DFT results

HSE06 on r2SCAN geometries predicts that wz-CdSe (P6_3mc) with 2.78% Al substitution on the Cd sublattice, 4.9×10²⁰ cm⁻³ (non-SOC calculation, ordered array of charge-neutral dopants, undoped r2SCAN+rVV10 cell parameters) (remark: not checked against measurements) has a relative band velocity at E_F (doped/undoped, with the dopant-array band-folding correction) of 1, an unfolded spectral weight at the Fermi wave vector k_F of 97 %, an Al contribution to the band at the Fermi level of 1.5 % and a pre-doping band weight on the replaced atom at E_F of 1.3 %. LC-ωPBE-D3(BJ)/SMD//B3LYP-D4 predicts that aqueous Si-N bond scission in Si(NH2)3-NHSi(OH)3 (a cluster representing silicon nitride) by HF in the presence of H3O⁺ (associative mechanism, 3 additional explicit waters, preformed etchant complex at 1 mol/L) (remark: this method missed its lab check; the change with temperature is unreliable; probably overstates the barrier, as another protonated group would leave first; ωB97M-V's Si-N barriers are far below those from measured etch rates) has a common logarithm of the transition-state theory (TST) rate per bond per second with 1 molar pre-associated etchant at 80 °C of 4.4. rev-vdW-DF2 gives the band of the scissor of CH2 bonded to two C (mixed with the antisymmetric deformation of CH3 bonded to C; one mode per cell) at the reacting site before the step O-H* + O-Si(nPr)Cl2* → (O)2Si(nPr)Cl* + HCl (earlier: Si(nPr)Cl3 binds at O-H and loses Cl as HCl) on amorphous SiO2 with 4.1 OH per nm² (1.5 nm² cell) (remark: such values missed their lab check in r2SCAN+rVV10; one small patch, and a learned potential made the glass) a wave number (harmonic) of 1431 cm^-1. r2SCAN+rVV10 predicts that one Ne atom in InGaZnO4 in non-crystalline form (most favorable site in one cell, center to nearest glass atom 1.12 Å before insertion, shortest contact after insertion 2.58 Å for Ne–O) (remark: not checked against measurements; a learned potential made the glass; bonds of the glass change) has an incorporation energy relative to the isolated gas species (negative if bound) of 0.48 eV and a ΔZPE of dissolution of 0.03 eV. r2SCAN predicts that Ge on Si's site at the Si core of the basal 30° Shockley partial in SiC (P63mc) (4H polytype, Burgers vector 1/3⟨1-100⟩, line along ⟨11-20⟩, glide plane (0001), core structure: glide set, with its core atoms paired along the line, one defect per 12.3 Å of line) has a Ge nearest-neighbour distance at the dislocation core (q = 0) of 1.92 Å, a Löwdin atomic charge of Ge at the dislocation core (defect charge state 0) of 0.60 e, a distance from the dislocation core center to the most stable site, q = 0 of 0.4 Å and a ΔV/V (Voronoi) of its most favorable site in the clean core (q = 0) of 11.1 %. harmonic transition-state theory on rev-vdW-DF2 predicts that the CH3F* → CH3* + F* step on Al-terminated D0₂₃-ZrAl3(110) (remark: this method missed its lab check on barriers) has a decadic logarithm of the forward rate coefficient in s⁻¹ at 200 °C of 8.7, a decadic logarithm of the forward rate coefficient in s⁻¹ at 300 °C of 9.4, a decadic logarithm of the forward rate coefficient in s⁻¹ at 400 °C of 10.0, a log10 of the backward rate constant in site⁻¹ s⁻¹ at 300 °C and unit coverages of -12.0 and a log10 of the reactive sticking probability at 300 °C of -2.9. r2SCAN+rVV10 on r2SCAN geometries gives Mg interstitial in hydrogenated amorphous silicon carbonitride (a-SiCN:H, 21 at.% H) (net charge +2, Fermi energy at midgap, cell average over ground-state sites) (remark: not checked against measurements; the glass is a bond-switching model; the guest binds to a flaw of the glass in some cells) an insertion energy relative to bulk Mg of -0.43 eV and a solution energy (atomic Mg reference) of -2.25 eV. r2SCAN+rVV10 predicts that the reaction B-N + HBr → B-Br + H-N of one molecule with one B-N bond in sp²-hybridized amorphous BN (TS for attack on B at one typical site: 1.44 Å bond, B with 3 N neighbors, leaving N with 3 B neighbors, angles to the bond 110° and 119°) (remark: the glass is a bond-switching model; the highest of 3 saddles) has a Bader charge on B at the site of attack of 2.26 e, a Bader charge q(N) of the leaving atom of -2.15 e, a net Bader charge on the reacting molecule's Br of -0.35 e and an AIM charge on the hydrogen atom being transferred of 0.31 e. r2SCAN+rVV10 predicts that Zn at the coherent Cu(111)–2 ML h-BN interface (Γ = 1/0.66 atoms/nm², 1:1 interface supercell, twisted by 0°, BN lattice strained 0.7% and 0.7%) (remark: the same calculation in r2SCAN missed its lab check; an idealized interface, with no sites tried inside the BN) has an effect of solute on work of separation, per solute atom, Rice-Wang (positive = cohesion-enhancing, negative = embrittling), Cu-side fracture surface carrying the solute of -0.06 eV and a ΔW_sep (solute on the Cu fracture surface) of -0.01 J/m². PBEsol on HSE06 geometries predicts that a Hg atom occupying a Si lattice site in beta-Si3N4 (+1 charge state, S = 3/2, symmetry close to C1) (remark: the ground state is unsure) has a spin population summed over all Hg atoms of 0.18 electrons, a spin population summed over all N atoms of 2.77 electrons and a spin population summed over all Si atoms of 0.04 electrons. r2SCAN-D4//ωB97X-D3(BJ) predicts that the gas-phase ligand exchange TiH2Br2 + AlH3 → TiH3Br + AlH2Br (remark: not checked against measurements) has a reaction enthalpy ΔH_r (298 K) of 52.6 kJ/mol. HISS predicts that N on O's site in HfSiO4 (I41/amd) (net spin 0 μB at charge +5 and 1 μB at charge +4, in a metastable form at charge +4) (remark: it has rearranged away from the named sites; the same atoms are lower as another defect; an unsure charge correction; such values missed their lab check) has a relaxation energy in charge state +5, from the equilibrium geometry of charge state +4 of 3.90 eV and a relaxation energy in charge state +4, from the equilibrium geometry of charge state +5 of 0.64 eV. optB88-vdW//rev-vdW-DF2 predicts that AlH(CH3)2 on Al/Co-terminated CoAl(110) with 6.6 preadsorbed Cl atoms/nm² (0.91 nm² of surface per periodic cell) (remark: the same calculation in rev-vdW-DF2 missed its lab check on clean surfaces; an adsorbed state may be short-lived; it may split as it lands) has an adsorption energy penalty vs. the clean surface (positive = weaker binding) of 0.49 eV. RPBE on rescaled r2SCAN geometries gives a free-standing 0.44 nm thick (110) film of Os2Al3 (I4/mmm) (2 atomic layers) an electronic density of states at the Fermi energy, N(E_F) of 0.772 states/(eV atom). r2SCAN gives layered hexagonal phase of Al0.75Sc0.25N containing zinc at 8.33% and titanium at 8.33% of the cation sites, constrained to stay flat (0 GPa, Al28Sc12Ti4Zn4N48 quasirandom supercell, single configuration) (remark: not checked against measurements) an energy relative to the wurtzite phase of 84.7 meV per formula unit. ωB97M-V/SMD//B3LYP-D4 gives the aqueous cleavage of the Ge-H bond of GeH(GeH3)F-H (a cluster model of germanium) by F⁻ (3 further explicit waters, etchant at 1 mol/L, associative path) (remark: this method missed its lab check) a ΔG of the adduct intermediate with respect to the separate reactants at 25 °C of 20.5 kJ/mol and a relative Gibbs energy of the post-reaction complex (25 °C, separated reactants as zero) of 0.3 kJ/mol.